Calculated properties

HSE06 on r2SCAN geometries predicts that an In atom (neighbours O at 2.10, 2.12, 2.19, 2.19 and 2.29 Å; nearest metal Zn at 3.01 Å; 3.67 Å from the defect) at an O vacancy (charge +1; the missing O was bonded to 4 In; nearest metals In at 1.9 Å, In at 2.1 Å, In at 2.4 Å, In at 2.9 Å and In at 3.7 Å) in a-InZnO (In:Zn = 5:1) (remark: a learned potential made the glass; it may ionize in a larger cell; this form is never the stable one in HSE06) has a s-orbital spin population in the atom's PAW sphere of 0.002 electrons, a np↑ − np↓ within the atomic PAW sphere of 0.000 electrons and a nd↑ − nd↓ in the atom's PAW sphere of 0.000 electrons.

HSE06 on r2SCAN geometries gives an In atom (neighbours O at 2.02, 2.03, 2.09 and 2.13 Å; nearest metal Zn at 3.19 Å; 5.48 Å from the defect) at an O vacancy holding one H (charge 0; as H on metal; the missing O was bonded to 1 Ga and 3 Zn; nearest metals Zn at 1.8 Å, Ga at 1.8 Å, Zn at 2.9 Å, Zn at 3.4 Å and Zn at 3.4 Å) in amorphous In-Ga-Zn-O (In:Ga:Zn = 1:1:2) (remark: a learned potential made the glass; this form is never the stable one in HSE06) a s-orbital spin population in the atom's PAW sphere of 0.001 electrons, a np↑ − np↓ within the atomic PAW sphere of 0.001 electrons and a nd↑ − nd↓ in the atom's PAW sphere of 0.000 electrons.

LAK on r2SCAN geometries predicts that an O atom (neighbours Ga at 1.83 Å (which has 4 O), Zn at 1.89 Å (4 O), Zn at 2.20 Å (4 O), In at 2.30 Å (6 O); 2.82 Å from the defect) at an O vacancy holding two H (charge +1; as two H on metals; the missing O was bonded to 1 Ga and 2 Zn; nearest metals Zn at 1.7 Å, Zn at 2.6 Å, Ga at 3.5 Å, Zn at 3.5 Å and Zn at 3.5 Å) in amorphous form of InGaZnO4 (remark: a learned potential made the glass; this form is never the stable one in HSE06) has a s-orbital spin population in the atom's PAW sphere of 0.003 electrons and a np↑ − np↓ within the atomic PAW sphere of 0.040 electrons.

r2SCAN gives an In atom (neighbours O at 2.13, 2.13, 2.17, 2.17 and 2.21 Å; nearest metal Ga at 3.00 Å; 2.38 Å from the defect) at an O vacancy (charge +1; the missing O was bonded to 2 In and 2 Zn; nearest metals Zn at 1.9 Å, Zn at 2.0 Å, In at 2.4 Å, In at 2.5 Å and Ga at 3.3 Å) in amorphous In-Ga-Zn-O (In:Ga:Zn = 2:1:1) (remark: a learned potential made the glass; it may ionize in a larger cell; this form is never the stable one in HSE06) a s-orbital spin population in the atom's PAW sphere of 0.015 electrons, a np↑ − np↓ within the atomic PAW sphere of 0.010 electrons and a nd↑ − nd↓ in the atom's PAW sphere of 0.004 electrons.

r2SCAN predicts that an H atom (neighbours Zn at 1.73 Å (which has 4 O); nearest O at 2.21 and 2.54 Å) at interstitial H (charge 0; as H on metal; nearest metals Zn at 1.7 Å, In at 2.7 Å, In at 2.7 Å, In at 2.8 Å and In at 3.0 Å) in amorphous In-Ga-Zn-O (In:Ga:Zn = 4:1:1) (remark: a learned potential made the glass; this form is never the stable one in HSE06) has a s-orbital spin population in the atom's PAW sphere of 0.219 electrons.

r2SCAN gives an O atom (neighbours Ga at 1.87 Å (which has 3 O), Ga at 1.92 Å (4 O), In at 2.19 Å (5 O); 2.37 Å from the defect) at an O vacancy (charge +1; the missing O was bonded to 1 In and 3 Ga; nearest metals Ga at 1.9 Å, Ga at 2.2 Å, Ga at 2.3 Å, In at 2.5 Å and Ga at 3.4 Å) in a-InGaO (In:Ga = 1:5) (remark: a learned potential made the glass; this form is never the stable one in HSE06) a s-orbital spin population in the atom's PAW sphere of 0.009 electrons and a np↑ − np↓ within the atomic PAW sphere of 0.045 electrons.

HSE06 on r2SCAN geometries predicts that a Ga atom (neighbours O at 1.80, 1.84, 1.89 and 1.89 Å; nearest metal Zn at 2.65 Å; 3.98 Å from the defect) at an O vacancy holding one H (charge 0; as H on metal; the missing O was bonded to 4 Zn; nearest metals Zn at 1.8 Å, Zn at 1.8 Å, Zn at 2.2 Å, Zn at 2.7 Å and Zn at 3.3 Å) in a-GaZnO (Ga:Zn = 1:5) (remark: a learned potential made the glass; it may ionize in a larger cell; this form is never the stable one in HSE06) has a s-orbital spin population in the atom's PAW sphere of 0.005 electrons, a np↑ − np↓ within the atomic PAW sphere of 0.004 electrons and a nd↑ − nd↓ in the atom's PAW sphere of 0.000 electrons.

LAK on r2SCAN geometries predicts that an In atom (neighbours O at 2.11, 2.16, 2.25, 2.26, 2.35 and 2.36 Å; nearest metal In at 3.04 Å; 4.06 Å from the defect) at an O vacancy (charge +1; the missing O was bonded to 3 In; nearest metals In at 2.1 Å, In at 2.1 Å, In at 2.1 Å, Ga at 3.5 Å and In at 3.8 Å) in amorphous In-Ga-Zn oxide (In:Ga:Zn = 3:1:1) (remark: a learned potential made the glass; this form is never the stable one in HSE06) has a s-orbital spin population in the atom's PAW sphere of 0.002 electrons, a np↑ − np↓ within the atomic PAW sphere of 0.001 electrons and a nd↑ − nd↓ in the atom's PAW sphere of 0.000 electrons.

HSE06 on r2SCAN geometries predicts that a Ga atom (neighbours O at 1.82, 1.83, 1.90 and 1.91 Å; nearest metal Zn at 2.70 Å; 5.14 Å from the defect) at an O vacancy (charge +1; the missing O was bonded to 1 In and 2 Zn; nearest metals In at 2.0 Å, Zn at 2.5 Å, Zn at 2.9 Å, Zn at 2.9 Å and Zn at 3.0 Å) in amorphous In-Ga-Zn-O (In:Ga:Zn = 1:3:6) (remark: a learned potential made the glass; it may ionize in a larger cell; this form is never the stable one in HSE06) has a s-orbital spin population in the atom's PAW sphere of 0.002 electrons, a np↑ − np↓ within the atomic PAW sphere of 0.002 electrons and a nd↑ − nd↓ in the atom's PAW sphere of 0.001 electrons.

r2SCAN predicts that an O atom (neighbours Ga at 1.93 Å (which has 4 O), Ga at 1.96 Å (3 O), Zn at 2.20 Å (5 O), In at 2.29 Å (6 O); 2.67 Å from the defect) at an O vacancy (charge +1; the missing O was bonded to 1 In, 1 Ga and 1 Zn; nearest metals Ga at 1.9 Å, Zn at 2.0 Å, In at 2.9 Å, Ga at 3.1 Å and Ga at 3.2 Å) in amorphous In-Ga-Zn-O (In:Ga:Zn = 1:2:1) (remark: a learned potential made the glass; this form is never the stable one in HSE06) has a s-orbital spin population in the atom's PAW sphere of 0.006 electrons and a np↑ − np↓ within the atomic PAW sphere of 0.063 electrons.

r2SCAN gives a Zn atom (neighbours O at 1.92, 1.97, 2.00 and 2.05 Å; H at 1.73 Å; nearest metal In at 2.93 Å; 1.73 Å from the defect) at interstitial H (charge 0; as H on metal; nearest metals Zn at 1.7 Å, In at 1.9 Å, In at 2.8 Å, Zn at 2.9 Å and Zn at 3.0 Å) in amorphous In-Ga-Zn-O (In:Ga:Zn = 3:1:2) (remark: a learned potential made the glass; the structure isn't a minimum in HSE06; this form is never the stable one in HSE06) a s-orbital spin population in the atom's PAW sphere of -0.012 electrons, a np↑ − np↓ within the atomic PAW sphere of -0.009 electrons and a nd↑ − nd↓ in the atom's PAW sphere of 0.086 electrons.

r2SCAN gives an O atom (neighbours Ga at 1.80 Å (which has 4 O), Ga at 1.89 Å (4 O), Ga at 2.22 Å (4 O); 2.21 Å from the defect) at an O vacancy (charge +1; the missing O was bonded to 3 Ga; nearest metals Ga at 1.5 Å, Ga at 1.8 Å, Ga at 2.3 Å, Ga at 3.2 Å and Ga at 3.3 Å) in amorphous form of Ga2O3 (remark: a learned potential made the glass; this form is never the stable one in HSE06) a s-orbital spin population in the atom's PAW sphere of 0.006 electrons and a np↑ − np↓ within the atomic PAW sphere of 0.056 electrons.

LAK on r2SCAN geometries gives an In atom (neighbours O at 2.09, 2.12, 2.13, 2.18, 2.18 and 2.26 Å; nearest metal Ga at 2.89 Å; 6.94 Å from the defect) at an O vacancy holding one H (charge 0; as H on metal; the missing O was bonded to 2 In and 2 Zn; nearest metals Zn at 1.9 Å, In at 2.1 Å, In at 2.3 Å, Zn at 2.4 Å and Ga at 2.7 Å) in amorphous In-Ga-Zn oxide (In:Ga:Zn = 2:1:2) (remark: a learned potential made the glass; it may ionize in a larger cell; this form is never the stable one in HSE06) a s-orbital spin population in the atom's PAW sphere of 0.002 electrons, a np↑ − np↓ within the atomic PAW sphere of 0.000 electrons and a nd↑ − nd↓ in the atom's PAW sphere of 0.000 electrons.

r2SCAN predicts that an In atom (neighbours O at 2.07, 2.10, 2.11, 2.12 and 2.20 Å; nearest metal Ga at 3.11 Å; 5.01 Å from the defect) at an O vacancy (charge +1; the missing O was bonded to 3 In; nearest metals In at 1.7 Å, In at 2.2 Å, In at 2.3 Å, Ga at 3.1 Å and Zn at 3.4 Å) in amorphous In-Ga-Zn-O (In:Ga:Zn = 2:3:1) (remark: a learned potential made the glass; this form is never the stable one in HSE06) has a s-orbital spin population in the atom's PAW sphere of 0.004 electrons, a np↑ − np↓ within the atomic PAW sphere of 0.003 electrons and a nd↑ − nd↓ in the atom's PAW sphere of 0.001 electrons.

LAK on r2SCAN geometries predicts that a Ga atom (neighbours O at 1.84, 1.93, 1.93 and 1.95 Å; nearest metal Ga at 3.03 Å; 1.9 Å from the defect) at an O vacancy (charge +1; the missing O was bonded to 1 In and 2 Ga; nearest metals In at 1.9 Å, Ga at 1.9 Å, Ga at 2.3 Å, Ga at 3.1 Å and Ga at 3.7 Å) in a-InGaO (In:Ga = 1:2) (remark: a learned potential made the glass; this form is never the stable one in HSE06) has a s-orbital spin population in the atom's PAW sphere of 0.045 electrons, a np↑ − np↓ within the atomic PAW sphere of 0.046 electrons and a nd↑ − nd↓ in the atom's PAW sphere of 0.011 electrons.

LAK on r2SCAN geometries gives an In atom (neighbours O at 2.09, 2.11 and 2.12 Å; nearest metal Zn at 3.13 Å; 2.4 Å from the defect) with the most spin in its sphere at an O vacancy (charge +1; the missing O was bonded to 1 In and 3 Zn; nearest metals Zn at 1.9 Å, Zn at 2.4 Å, In at 2.4 Å, Zn at 2.5 Å and In at 3.3 Å) in a-InZnO (In:Zn = 2:1) (remark: a learned potential made the glass; this form is never the stable one in HSE06) a s-orbital spin population in the atom's PAW sphere of 0.134 electrons, a np↑ − np↓ within the atomic PAW sphere of 0.094 electrons and a nd↑ − nd↓ in the atom's PAW sphere of -0.002 electrons.

r2SCAN predicts that a Ga atom (neighbours O at 1.85, 1.85 and 1.89 Å; nearest metal Ga at 2.96 Å; 1.71 Å from the defect) with the most spin in its sphere at an O vacancy (charge +1; the missing O was bonded to 1 In and 2 Ga; nearest metals Ga at 1.7 Å, Ga at 2.2 Å, In at 2.5 Å, Ga at 3.1 Å and Ga at 3.4 Å) in amorphous In-Ga-Zn oxide (In:Ga:Zn = 1:4:1) (remark: a learned potential made the glass; this form is never the stable one in HSE06) has a s-orbital spin population in the atom's PAW sphere of 0.132 electrons, a np↑ − np↓ within the atomic PAW sphere of 0.118 electrons and a nd↑ − nd↓ in the atom's PAW sphere of 0.008 electrons.

r2SCAN predicts that an In atom (neighbours O at 2.05, 2.06, 2.07 and 2.10 Å; nearest metal Ga at 3.16 Å; 2.16 Å from the defect) at an O vacancy (charge +1; the missing O was bonded to 2 In and 2 Zn; nearest metals In at 2.0 Å, Zn at 2.1 Å, In at 2.2 Å, Zn at 2.6 Å and Ga at 3.6 Å) in amorphous In-Ga-Zn-O (In:Ga:Zn = 5:1:6) (remark: a learned potential made the glass; this form is never the stable one in HSE06) has a s-orbital spin population in the atom's PAW sphere of 0.009 electrons, a np↑ − np↓ within the atomic PAW sphere of 0.004 electrons and a nd↑ − nd↓ in the atom's PAW sphere of 0.004 electrons.

r2SCAN gives a Ga atom (neighbours O at 1.85, 1.91 and 1.92 Å; nearest metal Zn at 2.86 Å; 1.63 Å from the defect) with the most spin in its sphere at an O vacancy (charge +1; the missing O was bonded to 3 Ga; nearest metals Ga at 1.6 Å, Ga at 2.7 Å, Ga at 2.8 Å, Ga at 3.1 Å and Ga at 3.4 Å) in a-GaZnO (Ga:Zn = 5:1) (remark: a learned potential made the glass; this form is never the stable one in HSE06) a s-orbital spin population in the atom's PAW sphere of 0.201 electrons, a np↑ − np↓ within the atomic PAW sphere of 0.137 electrons and a nd↑ − nd↓ in the atom's PAW sphere of -0.003 electrons.

HSE06 on r2SCAN geometries predicts that a Zn atom (neighbours O at 1.93, 1.95 and 1.96 Å; H at 1.68 Å; nearest metal Zn at 2.89 Å; 1.68 Å from the defect) at interstitial H (charge 0; as H on metal; nearest metals Zn at 1.7 Å, Zn at 1.9 Å, Ga at 2.9 Å, Zn at 3.6 Å and Ga at 3.7 Å) in a-GaZnO (Ga:Zn = 1:2) (remark: a learned potential made the glass; the structure isn't a minimum in HSE06; this form is never the stable one in HSE06) has a s-orbital spin population in the atom's PAW sphere of -0.013 electrons, a np↑ − np↓ within the atomic PAW sphere of 0.020 electrons and a nd↑ − nd↓ in the atom's PAW sphere of 0.080 electrons.

LAK on r2SCAN geometries gives an O atom (neighbours Ga at 1.85 Å (which has 4 O), Zn at 1.87 Å (4 O), Zn at 1.94 Å (4 O); 2.51 Å from the defect) at interstitial H (charge 0; as H on metal; nearest metals Zn at 1.8 Å, Zn at 1.9 Å, Zn at 3.0 Å, Ga at 3.2 Å and Zn at 3.3 Å) in amorphous Ga-Zn oxide (Ga:Zn = 1:1) (remark: a learned potential made the glass; the structure isn't a minimum in HSE06; this form is never the stable one in HSE06) a s-orbital spin population in the atom's PAW sphere of 0.004 electrons and a np↑ − np↓ within the atomic PAW sphere of 0.106 electrons.

LAK on r2SCAN geometries predicts that an In atom (neighbours O at 2.09, 2.11, 2.16, 2.17 and 2.58 Å; nearest metal In at 2.90 Å; 3.7 Å from the defect) at an O vacancy holding one H (charge 0; as H on metal; the missing O was bonded to 2 In and 2 Ga; nearest metals Ga at 2.0 Å, In at 2.3 Å, Ga at 2.4 Å, In at 2.4 Å and Ga at 3.4 Å) in amorphous In-Ga oxide (In:Ga = 3:1) (remark: a learned potential made the glass; it may ionize in a larger cell; this form is never the stable one in HSE06) has a s-orbital spin population in the atom's PAW sphere of 0.045 electrons, a np↑ − np↓ within the atomic PAW sphere of 0.047 electrons and a nd↑ − nd↓ in the atom's PAW sphere of 0.013 electrons.

HSE06 on r2SCAN geometries gives an In atom (neighbours O at 2.05, 2.06, 2.07 and 2.08 Å; nearest metal Ga at 3.31 Å; 4.29 Å from the defect) at an O vacancy (charge +1; the missing O was bonded to 3 In; nearest metals In at 2.1 Å, In at 2.4 Å, In at 3.2 Å, In at 3.3 Å and Ga at 3.5 Å) in amorphous In-Ga-Zn-O (In:Ga:Zn = 3:2:1) (remark: a learned potential made the glass; it may ionize in a larger cell; this form is never the stable one in HSE06) a s-orbital spin population in the atom's PAW sphere of 0.012 electrons, a np↑ − np↓ within the atomic PAW sphere of 0.003 electrons and a nd↑ − nd↓ in the atom's PAW sphere of 0.000 electrons.

LAK on r2SCAN geometries gives an O atom (neighbours Zn at 1.88 Å (which has 4 O), Zn at 1.91 Å (4 O), Zn at 1.91 Å (3 O); 3.13 Å from the defect) at an O vacancy (charge +1; the missing O was bonded to 4 Zn; nearest metals Zn at 1.8 Å, Zn at 2.1 Å, Zn at 2.3 Å, Zn at 2.6 Å and Zn at 3.6 Å) in a-InZnO (In:Zn = 1:5) (remark: a learned potential made the glass; it may ionize in a larger cell; this form is never the stable one in HSE06) a s-orbital spin population in the atom's PAW sphere of 0.007 electrons and a np↑ − np↓ within the atomic PAW sphere of 0.051 electrons.